Calculated properties

At the PBEsol level, In on the Sn site (InSn) in SnSi$_3$CGe$_3$ (R3m) (1 in 4) shows a substitutional energy of 0.04 eV. According to PBEsol, Ge on the Si site (GeSi) in HfSn$_2$SiO$_8$ (I-4m2) (1 in 4) has a substitutional energy of 3.30 eV. At the LDA level, Ni substituting for Fe in H2FePO5 (C2/c) (1 in 4) (remark: not the ground state; doubtful: it includes the strain energy of another functional's geometry) shows a substitutional energy of 1.65 eV. At the HSE06 level, Cd on the Ga site (CdGa) in Sc$_2$Ni$_4$GaGe$_3$ (P-4m2) (1 in 4) shows a substitutional energy of 1.50 eV. According to r2SCAN+D4, Ga on the Cd site (GaCd) in H$_2$Cd$_2$SO$_6$ (C2/c) (1 in 8) has a substitutional energy of 1.07 eV. According to MS-B86bl, Ga on the Al site (GaAl) (site 1 of 3) in In$_3$Al$_3$NP$_5$ (P3m1) (1 in 9) (remark: doubtful: the cell isn't fully relaxed) has a substitutional energy of 0.59 eV. At the PBEsol level, Zn on the Mg site (ZnMg) in MgZr$_2$N$_3$ (Pnma) (1 in 8) shows a substitutional energy of 2.35 eV. At the PBEsol level, Hg substituting for In in InAl3As2Sb2 (Cm) (1 in 4) shows a substitutional energy of 0.88 eV. According to HSE06, Br on the S site (BrS) (site 1 of 2) in ordered PbS$_{0.6}$Se$_{0.4}$ (C2/m) (1 in 9) has a substitutional energy of 0.21 eV. At the PET-OMat-S (machine-learned potential) level, Cu substituting for Ni in SrVNiAs2 (I-4m2) (1 in 5) shows a substitutional energy of 0.44 eV. According to r2SCAN, Bi on the Sb site (BiSb) (next to 2 Y and 4 Zr) in Y$_2$ZrSb$_3$ (I4/mmm) (1 in 15) has a substitutional energy of 0.52 eV. According to PBEsol, Pt on the Rh site (Pt$_\text{Rh}$) in V$_7$Rh (Im-3m) (1 in 4) has a substitutional energy of -0.42 eV. According to HSE06, Au on the Pd site (AuPd) in Zr$_2$PtPdAl$_2$ (P-6m2) (1 in 6) (remark: doubtful) has a substitutional energy of 0.41 eV. At the PBEsol level, Ta on the Ba site (TaBa) in Ruddlesden-Popper Ba$_2$ZrO$_4$ (1 in 10) shows a substitutional energy of 5.56 eV. According to r2SCAN+SOC, In on the Al site (InAl) in CaAu$_2$Al (Pnma) (1 in 8) (remark: doubtful: it includes the strain energy of another functional's geometry) has a substitutional energy of 0.44 eV. At the r2SCAN level, Br on the Se site (BrSe) in Sc$_5$Se$_4$ (I4/m) (1 in 12) shows a substitutional energy of 1.49 eV. According to PBEsol, Sb on the Bi site (SbBi) (site 1 of 2) in Ca$_2$Bi$_2$O$_7$ (Imma) (1 in 8) has a substitutional energy of -2.23 eV. At the HSE06 level, Au on the Rh site (AuRh) in Mg$_2$NbRh$_4$In (P4/mmm) (1 in 16) (remark: doubtful: it includes the strain energy of another functional's geometry) shows a substitutional energy of 1.71 eV. According to PBEsol, As on the Si site (AsSi) in FeSi$_2$ (iron disilicide) (P4/mmm) (1 in 16) has a substitutional energy of 1.30 eV. At the r2SCAN level, Nb on the Ti site (Nb$_\text{Ti}$) (site 2 of 2) in Zr$_2$Ti$_3$VC$_6$ (P4/mmm) (1 in 12) shows a substitutional energy of 0.17 eV. According to r2SCAN, Al on the Zn site (AlZn) in BaLaAu$_2$Zn$_2$ (P-3m1) (1 in 8) has a substitutional energy of -0.04 eV. At the LDA level, Hf on the La site (HfLa) in Cs$_2$LaLuS$_4$ (P-3m1) (1 in 4) (remark: doubtful: it includes the strain energy of another functional's geometry) shows a substitutional energy of 1.31 eV. According to SCAN+rVV10, Zr on the Sb site (ZrSb) in famatinite Cu$_3$SbS$_4$ (1 in 4) (remark: doubtful: it includes the strain energy of another functional's geometry) has a substitutional energy of -4.05 eV. According to HSE06, As on the S site (AsS) (site 2 of 2) in Ag$_2$ZnSnS$_3$Te (P1) (1 in 15) (remark: doubtful: it includes the strain energy of another functional's geometry) has a substitutional energy of 1.80 eV.